Relaxed structures from a DFT study of interstitial Be at the Ga core of the 90° Shockley partial in GaSb (F-43m)

They can include metastable forms and reference structures, such as a clean host or a free molecule. Learned potentials proposed many of the starting structures, and made any amorphous part.

The defect in the dipole's cell (BeGa288Sb288, charge -2), relaxed in r2SCAN:
577
Lattice="21.2393 -21.3152 0.0118 23.7565 21.3152 -0.032 0 0 17.3492" pbc="T T T"
Sb 22.108 -18.211 0.022
Ga 24.582 -17.314 0.021
Sb 24.476 -14.661 0.013
Sb 16.968 -14.644 0.021
Ga 19.475 -13.753 0.022
Ga 26.943 -13.738 0.009
Sb 11.881 -11.105 0.025
Sb 19.44 -11.089 0.015
Sb 26.902 -11.101 0.004
Ga 21.949 -10.207 0.011
Sb 29.383 -7.609 -0.006
Sb 21.979 -7.548 0.01
Ga 31.872 -6.795 0.018
Ga 24.485 -6.657 0.005
Ga 9.306 -6.616 0.021
Ga 16.982 -6.635 0.005
Sb 31.914 -4.183 0.017
Sb 17.104 -3.974 -0.002
Sb 24.603 -4 0.005
Sb 39.167 -4.042 0.029
Sb 9.216 -3.947 0.025
Ga 4.131 -3.117 0.019
Ga 19.657 -3.099 0.002
Ga 27.108 -3.093 -0.004
Sb 20.012 -0.453 -0.003
Sb 41.297 -0.463 0.015
Ga 1.191 0.443 0.025
Sb 8.277 3.103 0.009
Sb 15.556 3.099 -0.002
Sb 22.863 3.102 -0.001
Sb 38.335 3.05 0.015
Ga 33.08 3.847 0.033
Ga 25.391 4 -0.002
Ga 40.824 4.006 0.005
Ga 17.987 4.051 -0.01
Sb 33.104 6.56 0.006
Sb 18.071 6.683 0.001
Sb 25.509 6.661 -0.001
Ga 28.034 7.538 0.002
Ga 35.627 7.507 0.002
Ga 20.553 7.565 -0.004
Sb 20.571 10.213 -0.001
Sb 28.068 10.204 -0.001
Ga 15.606 11.065 0.016
Ga 23.059 11.106 -0.007
Ga 30.587 11.09 0.01
Sb 15.567 13.701 0.048
Sb 23.013 13.76 -0.008
Sb 30.558 13.763 -0.001
Ga 18.027 14.628 0.004
Ga 25.505 14.647 -0.01
Sb 25.395 17.303 -0.013
Ga 20.377 18.196 -0.001
Ga 34.36 -3.256 0.075
Sb 3.712 -0.466 0.069
Ga 8.567 0.42 0.142
Ga 38.756 0.384 0.122
Be 15.28 0.702 0.224
Ga 13.142 0.696 1.061
Sb 13.241 -3.857 2.018
Sb 11.931 3.186 2.032
Sb 30.628 -11.1 2.144
Ga 13.175 -6.547 2.1
Ga 15.867 -2.989 2.135
Sb 31.083 -0.5 2.135
Sb 16.363 -0.359 2.119
Ga 26.229 0.458 2.132
Ga 7.019 4.043 2.136
Ga 14.394 4.121 2.109
Ga 9.414 7.589 2.101
Sb 18.38 -18.201 2.192
Ga 20.863 -17.299 2.193
Sb 20.748 -14.644 2.185
Sb 28.186 -14.632 2.161
Ga 15.655 -13.795 2.19
Ga 23.239 -13.759 2.181
Sb 15.651 -11.105 2.178
Sb 23.196 -11.104 2.176
Ga 33.135 -10.289 2.163
Ga 10.623 -10.166 2.195
Ga 18.173 -10.204 2.186
Ga 25.685 -10.208 2.176
Sb 33.119 -7.669 2.165
Sb 25.706 -7.557 2.173
Sb 10.636 -7.464 2.184
Sb 18.21 -7.53 2.19
Ga 20.738 -6.655 2.182
Ga 28.198 -6.675 2.162
Ga 35.565 -6.713 2.223
Sb 5.433 -3.987 2.2
Sb 20.861 -3.993 2.187
Sb 28.294 -4.024 2.159
Ga 30.787 -3.152 2.159
Ga 23.388 -3.095 2.173
Ga 7.933 -3.041 2.23
Ga 37.985 -3.042 2.191
Sb 37.324 -0.485 2.167
Sb 23.692 -0.444 2.175
Ga 4.943 0.434 2.237
Ga 18.88 0.434 2.198
Ga 42.52 0.458 2.158
Sb 34.329 2.956 2.237
Sb 4.578 3.092 2.178
Sb 19.154 3.095 2.16
Sb 26.639 3.101 2.161
Ga 36.955 3.848 2.183
Ga 21.647 3.997 2.17
Ga 29.219 3.955 2.16
Sb 29.301 6.633 2.165
Sb 36.89 6.561 2.166
Sb 14.363 6.738 2.158
Sb 21.766 6.655 2.166
Ga 31.853 7.481 2.188
Ga 16.854 7.568 2.167
Ga 24.266 7.555 2.166
Sb 16.853 10.201 2.177
Sb 24.302 10.214 2.165
Sb 31.874 10.184 2.173
Ga 19.329 11.099 2.166
Ga 26.807 11.105 2.165
Sb 19.281 13.745 2.165
Sb 26.775 13.766 2.164
Ga 21.757 14.642 2.162
Ga 29.281 14.667 2.168
Sb 21.644 17.291 2.156
Ga 24.112 18.192 2.155
Sb 23.78 20.852 2.167
Sb 35.561 -4.075 2.265
Sb 7.496 -0.395 2.429
Ga 33.689 0.336 2.39
Ga 10.577 0.736 2.448
Sb 12.738 -0.394 3.894
Ga 38.799 0.402 4.148
Ga 12.071 -2.985 4.236
Ga 10.697 4.151 4.243
Ga 26.957 -13.77 4.344
Sb 19.447 -11.096 4.348
Sb 26.907 -11.124 4.339
Ga 29.389 -10.251 4.32
Ga 14.392 -10.16 4.335
Ga 21.954 -10.213 4.346
Sb 21.985 -7.556 4.344
Sb 29.381 -7.621 4.327
Sb 14.409 -7.463 4.309
Ga 31.88 -6.841 4.324
Ga 24.487 -6.658 4.34
Ga 16.952 -6.592 4.35
Sb 31.879 -4.23 4.307
Sb 24.605 -4.004 4.336
Sb 39.2 -4.038 4.33
Ga 27.11 -3.113 4.326
Sb 27.366 -0.46 4.322
Sb 41.335 -0.457 4.319
Ga 29.861 0.412 4.257
Sb 30.443 3.034 4.349
Sb 15.464 3.129 4.306
Sb 22.87 3.105 4.337
Sb 38.348 3.057 4.334
Sb 8.236 3.229 4.319
Ga 17.957 3.993 4.331
Ga 25.4 4.005 4.328
Ga 40.836 4.006 4.321
Sb 18.045 6.645 4.335
Sb 25.519 6.67 4.33
Sb 10.665 6.767 4.263
Ga 20.533 7.541 4.333
Ga 35.63 7.498 4.336
Ga 13.151 7.596 4.332
Ga 28.046 7.558 4.325
Sb 13.133 10.217 4.336
Sb 20.56 10.192 4.33
Sb 28.09 10.232 4.329
Ga 15.62 11.074 4.342
Ga 23.048 11.093 4.334
Ga 30.615 11.136 4.33
Sb 23.005 13.747 4.331
Sb 30.619 13.828 4.326
Ga 18.045 14.634 4.334
Ga 25.494 14.636 4.331
Sb 25.376 17.291 4.327
Ga 20.407 18.201 4.328
Sb 22.118 -18.205 4.364
Ga 24.593 -17.308 4.36
Sb 24.479 -14.659 4.351
Sb 16.977 -14.648 4.351
Ga 19.482 -13.757 4.352
Sb 11.881 -11.111 4.357
Ga 9.385 -6.498 4.358
Sb 17.041 -3.916 4.353
Sb 9.398 -3.781 4.362
Ga 4.101 -3.122 4.361
Ga 19.619 -3.082 4.353
Sb 3.712 -0.467 4.385
Sb 19.966 -0.436 4.424
Ga 1.215 0.454 4.362
Ga 15.241 0.466 4.35
Ga 22.508 0.457 4.372
Ga 33.083 3.841 4.411
Sb 33.102 6.555 4.383
Sb 15.587 13.704 4.351
Ga 34.297 -3.287 4.463
Ga 8.805 0.651 4.636
Sb 33.862 -0.694 4.933
Ga 11.104 0.619 5.752
Sb 31.22 -0.656 6.251
Sb 37.766 -0.472 6.412
Sb 11.829 3.137 6.38
Sb 18.365 -18.201 6.531
Ga 20.856 -17.304 6.533
Sb 20.743 -14.646 6.527
Sb 28.195 -14.62 6.524
Ga 23.237 -13.765 6.523
Ga 15.704 -13.745 6.516
Sb 15.674 -11.072 6.501
Sb 23.194 -11.108 6.517
Sb 30.635 -11.095 6.489
Ga 10.623 -10.17 6.523
Ga 18.192 -10.19 6.512
Ga 25.684 -10.216 6.507
Ga 33.126 -10.247 6.514
Sb 25.704 -7.566 6.508
Sb 33.116 -7.622 6.517
Sb 10.63 -7.471 6.525
Sb 18.224 -7.525 6.502
Ga 35.604 -6.786 6.547
Ga 20.751 -6.656 6.511
Ga 28.199 -6.699 6.499
Ga 13.165 -6.553 6.499
Sb 28.272 -4.056 6.498
Sb 5.427 -4.005 6.516
Sb 20.876 -3.999 6.506
Sb 13.216 -3.86 6.494
Ga 30.768 -3.25 6.461
Ga 23.404 -3.1 6.507
Ga 37.976 -3.14 6.494
Ga 7.919 -3.047 6.519
Sb 23.736 -0.451 6.52
Ga 26.242 0.473 6.505
Ga 42.535 0.463 6.485
Sb 4.601 3.112 6.514
Sb 19.138 3.094 6.512
Sb 26.626 3.115 6.503
Ga 14.312 4.016 6.489
Ga 21.649 3.99 6.505
Ga 29.186 3.99 6.487
Ga 37.058 3.973 6.512
Ga 7.053 4.056 6.521
Sb 36.954 6.647 6.503
Sb 14.338 6.661 6.491
Sb 21.762 6.652 6.504
Sb 29.287 6.658 6.501
Ga 16.825 7.538 6.501
Ga 24.267 7.546 6.5
Ga 31.829 7.527 6.515
Ga 9.429 7.587 6.456
Sb 16.842 10.181 6.507
Sb 24.302 10.206 6.501
Sb 31.863 10.213 6.505
Ga 19.325 11.075 6.498
Ga 26.809 11.092 6.5
Sb 19.289 13.72 6.489
Sb 26.774 13.755 6.497
Ga 21.76 14.641 6.501
Ga 29.28 14.649 6.491
Sb 21.657 17.294 6.496
Ga 24.125 18.2 6.503
Sb 23.819 20.865 6.519
Sb 35.578 -4.161 6.58
Ga 15.813 -3.003 6.554
Sb 7.359 -0.427 6.611
Ga 4.87 0.451 6.56
Ga 18.679 0.452 6.59
Sb 34.539 3.034 6.591
Sb 16.071 -0.342 6.728
Ga 35.307 0.458 6.821
Sb 11.065 -0.426 8.258
Ga 30.132 0.434 8.537
Sb 14.443 -7.513 8.646
Sb 39.208 -4.091 8.645
Ga 11.712 -3.019 8.573
Sb 27.546 -0.457 8.596
Ga 38.894 0.415 8.604
Sb 30.484 3.08 8.628
Ga 10.694 4.089 8.569
Sb 10.653 6.715 8.616
Sb 22.128 -18.206 8.701
Ga 24.602 -17.309 8.695
Sb 24.493 -14.652 8.69
Sb 16.973 -14.638 8.694
Ga 19.481 -13.747 8.695
Ga 26.96 -13.722 8.682
Sb 11.882 -11.098 8.696
Sb 19.443 -11.083 8.688
Sb 26.925 -11.08 8.677
Ga 14.404 -10.192 8.673
Ga 21.954 -10.205 8.685
Ga 29.415 -10.201 8.658
Sb 29.43 -7.559 8.67
Sb 21.986 -7.546 8.684
Ga 24.495 -6.655 8.679
Ga 31.926 -6.703 8.683
Ga 9.3 -6.625 8.697
Ga 16.981 -6.64 8.678
Sb 31.969 -4.055 8.677
Sb 9.209 -3.961 8.701
Sb 17.104 -3.979 8.672
Sb 24.618 -3.995 8.678
Ga 4.149 -3.107 8.703
Ga 19.658 -3.104 8.68
Ga 27.132 -3.099 8.667
Sb 20.018 -0.458 8.683
Sb 41.388 -0.465 8.665
Ga 1.262 0.452 8.739
Ga 22.537 0.456 8.677
Sb 8.275 3.109 8.67
Sb 22.867 3.105 8.679
Sb 38.352 3.054 8.685
Sb 15.53 3.235 8.688
Ga 33.091 3.901 8.697
Ga 25.397 4.003 8.677
Ga 40.843 4.014 8.678
Ga 18.008 4.064 8.676
Sb 33.103 6.597 8.674
Sb 18.071 6.697 8.674
Sb 25.508 6.663 8.676
Ga 28.034 7.535 8.678
Ga 35.633 7.518 8.666
Ga 13.136 7.566 8.654
Ga 20.556 7.574 8.672
Sb 13.127 10.19 8.657
Sb 20.573 10.22 8.673
Sb 28.066 10.202 8.675
Ga 15.616 11.045 8.682
Ga 23.063 11.109 8.67
Ga 30.583 11.089 8.679
Sb 15.589 13.674 8.705
Sb 23.022 13.763 8.67
Sb 30.553 13.761 8.67
Ga 18.054 14.587 8.657
Ga 25.515 14.653 8.67
Sb 25.411 17.31 8.669
Ga 20.405 18.184 8.664
Ga 34.475 -3.272 8.796
Sb 3.799 -0.448 8.786
Ga 8.589 0.43 8.772
Ga 14.947 0.679 9.015
Sb 35.007 -0.69 9.238
Ga 12.67 0.664 10.042
Sb 37.583 -0.652 10.634
Sb 13.232 -3.86 10.695
Sb 11.888 3.157 10.709
Sb 28.193 -14.624 10.837
Sb 30.628 -11.097 10.823
Ga 33.127 -10.284 10.838
Ga 25.694 -10.203 10.85
Sb 33.11 -7.66 10.84
Sb 25.72 -7.551 10.846
Ga 28.214 -6.662 10.837
Ga 13.174 -6.548 10.779
Sb 28.316 -4.008 10.839
Ga 38.008 -3.262 10.833
Ga 23.404 -3.093 10.847
Ga 15.863 -3.04 10.822
Sb 31.092 -0.486 10.798
Sb 23.76 -0.446 10.836
Ga 26.328 0.449 10.802
Ga 42.521 0.467 10.846
Sb 19.157 3.107 10.848
Sb 26.658 3.1 10.832
Ga 29.235 3.942 10.844
Ga 36.933 3.851 10.837
Ga 21.655 4.006 10.848
Ga 7.033 4.053 10.808
Ga 14.3 4.148 10.822
Sb 29.308 6.626 10.837
Sb 36.886 6.566 10.833
Sb 21.766 6.664 10.844
Sb 14.36 6.756 10.844
Ga 9.42 7.592 10.78
Ga 16.855 7.565 10.848
Ga 24.269 7.56 10.844
Sb 24.305 10.219 10.844
Sb 31.871 10.196 10.846
Ga 19.331 11.097 10.845
Ga 26.813 11.109 10.842
Sb 19.285 13.742 10.845
Sb 26.785 13.773 10.843
Ga 21.761 14.639 10.84
Ga 29.294 14.674 10.846
Sb 21.649 17.29 10.836
Ga 24.118 18.194 10.834
Sb 18.39 -18.195 10.868
Ga 20.878 -17.295 10.869
Sb 20.753 -14.64 10.86
Ga 15.655 -13.794 10.861
Ga 23.246 -13.756 10.855
Sb 15.651 -11.103 10.853
Sb 23.204 -11.1 10.85
Ga 10.625 -10.165 10.87
Ga 18.174 -10.203 10.86
Sb 10.635 -7.466 10.859
Sb 18.211 -7.529 10.865
Ga 35.594 -6.836 10.911
Ga 20.742 -6.656 10.854
Sb 5.454 -3.975 10.88
Sb 20.873 -3.994 10.86
Ga 30.818 -3.144 10.855
Ga 7.961 -3.027 10.916
Sb 16.413 -0.425 10.918
Ga 18.905 0.45 10.876
Ga 5.083 0.454 10.946
Sb 34.287 3.012 10.916
Sb 4.598 3.099 10.857
Ga 31.85 7.499 10.863
Sb 16.857 10.195 10.853
Sb 23.787 20.855 10.852
Sb 35.58 -4.219 10.969
Sb 7.672 -0.364 11.112
Ga 33.567 0.435 11.113
Sb 12.69 -0.377 12.574
Ga 12.083 -2.969 12.918
Sb 41.222 -0.465 12.941
Ga 38.645 0.433 12.943
Ga 10.682 4.108 12.906
Sb 10.662 6.734 12.931
Sb 22.126 -18.206 13.041
Ga 24.602 -17.307 13.038
Sb 16.966 -14.656 13.024
Sb 24.482 -14.657 13.026
Ga 19.476 -13.762 13.024
Ga 26.96 -13.768 13.021
Sb 11.884 -11.106 13.032
Sb 19.445 -11.099 13.021
Sb 26.911 -11.121 13.016
Ga 14.393 -10.154 13.012
Ga 21.954 -10.214 13.018
Ga 29.391 -10.242 12.999
Sb 21.99 -7.555 13.016
Sb 29.386 -7.608 13.007
Sb 14.411 -7.458 12.988
Ga 31.882 -6.812 13.005
Ga 24.493 -6.655 13.012
Ga 16.957 -6.599 13.032
Ga 9.389 -6.503 13.038
Sb 31.905 -4.196 13.009
Sb 39.197 -4.061 13.044
Sb 24.621 -4 13.01
Sb 17.047 -3.927 13.045
Sb 9.416 -3.791 13.041
Ga 4.11 -3.12 13.036
Ga 19.625 -3.083 13.021
Ga 27.128 -3.098 13.009
Sb 3.75 -0.46 13.046
Sb 27.454 -0.453 13.014
Ga 1.23 0.452 13.039
Ga 22.544 0.452 13.026
Sb 30.458 3.035 13.041
Sb 15.448 3.1 12.963
Sb 22.883 3.104 13.007
Sb 38.31 3.086 13.001
Sb 8.215 3.224 13.011
Ga 17.936 3.985 13.016
Ga 25.413 3.999 13.003
Ga 40.831 3.995 12.992
Sb 18.042 6.641 13.016
Sb 25.525 6.665 13.003
Ga 20.528 7.542 13.013
Ga 28.052 7.549 13.002
Ga 35.633 7.506 13.012
Ga 13.14 7.585 13.018
Sb 13.123 10.207 13.013
Sb 20.556 10.197 13.014
Sb 28.093 10.225 13.003
Ga 15.621 11.033 13.031
Ga 23.046 11.095 13.012
Ga 30.617 11.134 13.01
Sb 23.004 13.751 13.013
Sb 30.623 13.825 13.006
Ga 18.043 14.609 13.022
Ga 25.496 14.64 13.008
Sb 25.38 17.296 13.007
Ga 20.395 18.198 12.999
Ga 34.345 -3.279 13.112
Sb 20.001 -0.439 13.086
Ga 15.185 0.425 13.091
Ga 30 0.379 13.052
Ga 33.064 3.895 13.103
Sb 33.098 6.591 13.059
Sb 15.596 13.655 13.059
Ga 8.782 0.657 13.385
Sb 33.937 -0.687 13.465
Ga 11.069 0.671 14.371
Sb 31.332 -0.651 15.122
Sb 11.839 3.148 15.056
Ga 9.429 7.569 15.12
Sb 18.347 -18.206 15.204
Ga 20.844 -17.311 15.202
Sb 20.733 -14.652 15.199
Sb 28.19 -14.623 15.205
Ga 23.229 -13.767 15.194
Ga 15.703 -13.744 15.194
Sb 15.675 -11.071 15.175
Sb 23.189 -11.109 15.19
Sb 30.63 -11.112 15.162
Ga 33.119 -10.257 15.186
Ga 10.626 -10.17 15.202
Ga 18.194 -10.193 15.188
Ga 25.679 -10.214 15.18
Sb 25.702 -7.563 15.183
Sb 33.1 -7.638 15.193
Sb 10.638 -7.47 15.204
Sb 18.228 -7.529 15.182
Ga 35.585 -6.795 15.227
Ga 20.753 -6.654 15.183
Ga 28.195 -6.684 15.176
Ga 13.17 -6.537 15.178
Sb 5.427 -4.011 15.191
Sb 20.878 -3.998 15.177
Sb 28.281 -4.037 15.183
Sb 13.227 -3.841 15.176
Ga 30.785 -3.239 15.183
Ga 37.938 -3.162 15.203
Ga 7.922 -3.058 15.186
Ga 23.405 -3.101 15.177
Ga 15.827 -2.966 15.235
Sb 23.743 -0.453 15.184
Sb 37.698 -0.499 15.204
Ga 4.86 0.449 15.247
Ga 18.682 0.44 15.238
Ga 42.421 0.445 15.152
Ga 26.249 0.465 15.17
Sb 34.527 3.048 15.239
Sb 4.596 3.11 15.199
Sb 19.142 3.085 15.181
Sb 26.632 3.109 15.18
Ga 14.343 3.979 15.175
Ga 21.648 3.986 15.171
Ga 29.194 3.984 15.182
Ga 37.036 3.986 15.206
Ga 7.045 4.056 15.208
Sb 14.344 6.633 15.167
Sb 21.764 6.648 15.176
Sb 29.291 6.653 15.18
Sb 36.953 6.656 15.181
Ga 16.823 7.531 15.185
Ga 24.269 7.543 15.173
Ga 31.83 7.527 15.208
Sb 16.84 10.172 15.202
Sb 24.303 10.203 15.175
Sb 31.866 10.214 15.188
Ga 19.317 11.081 15.184
Ga 26.81 11.089 15.173
Sb 19.275 13.731 15.191
Sb 26.774 13.752 15.171
Ga 21.746 14.647 15.178
Ga 29.281 14.644 15.169
Sb 21.636 17.303 15.178
Ga 24.107 18.203 15.172
Sb 23.741 20.861 15.156
Sb 35.543 -4.175 15.262
Sb 7.345 -0.442 15.312
Ga 35.263 0.472 15.39
Sb 16.09 -0.313 15.451
Sb 11.118 -0.377 16.929
Ga 30.03 0.391 17.238
Ga 10.693 4.086 17.24
Ga 14.403 -10.194 17.348
Ga 29.389 -10.24 17.329
Sb 14.445 -7.513 17.319
Ga 11.722 -2.994 17.258
Sb 33.919 -0.675 17.31
Sb 27.459 -0.45 17.315
Ga 22.525 0.453 17.336
Sb 30.461 3.043 17.326
Sb 10.654 6.712 17.29
Ga 13.141 7.556 17.319
Sb 13.126 10.182 17.329
